crystal	space group	case	method	remark	electron effective mass [electron masses]
As3Cl3SSe2	No. 146	-	HSE06+D3(BJ)	-	0.32
CdSTe2Zn2	No. 156	-	r2SCAN	-	0.14
Cd2Mg2SeTe3	No. 38	-	EV93	-	0.18
Ag2CaSe2	No. 164	-	mBEEF	-	0.16
HHfITe	No. 160	nanosheet, 1-layer	SCAN	-	1.16
S3Sb2Se	No. 8	-	r2SCAN+D3(BJ)	-	0.32
AgFr3K2PSb	No. 160	-	TASK	-	0.26
AuInTe2	No. 49	-	HISS	-	0.28
Ca2GeP2	No. 36	-	r2SCAN	-	0.31
Ca2Pb4SSe3Te2	No. 47	-	r2SCAN-L	-	0.23
HgPoSe2	No. 12	nanosheet, 2L	r2SCAN+D3(BJ)	doubtful	0.40
AsRhZr	No. 216	-	r2SCAN+rVV10	-	0.36
GeO8SiSn2	No. 10	-	r2SCAN	-	0.26
AsBa6Br4Cl2Sb	No. 139	-	TM	-	0.39
Ba2H3N3Sr4	No. 12	-	r2SCAN	-	0.59
La2P2SSe	No. 62	-	PBEsol	-	0.33
AlCsTe2	No. 140	-	PBEsol	doubtful	0.38
BaHfO6PbZr	No. 216	-	HSE06	-	0.37
Cd2Si2AsP3	C2	-	PBEsol	-	0.34
Mo2SSeTe2	No. 8	nanosheet, 2L	rVV10	doubtful	0.72
Mo2S7Se3W3	No. 8	nanosheet, 2L	rVV10	-	0.47
Al6AsP5	No. 5	-	PBEsol	-	0.31
F4MgMn	No. 15	-	r2SCAN	-	0.52
I4In2Sr	No. 12	-	PBEsol	-	0.37
CoRhTe2Br2	Pm	-	PBEsol	doubtful	0.79
InSbTe3	No. 62	-	HISS	-	0.32
Ga6N5P	R3	-	r2SCAN	-	0.16
BaMnO6SrZr	No. 216	-	LDA+U	not the ground state; doubtful	0.45
Cl6Mn2Pb	No. 162	-	r2SCAN	doubtful	1.21
Cd2Mg3S3Se3Zn	No. 8	-	r2SCAN	-	0.20
Ba2IP	No. 166	-	vdW-DF-C09	-	0.50
BeHg3TeS3	R3m	-	r2SCAN	-	0.10